Simulation summary

Pd$_2$LuSi(100) slab (Pnma), 10.7 Å film | r2SCAN+D3(BJ)-ATM | work function 4.5 eV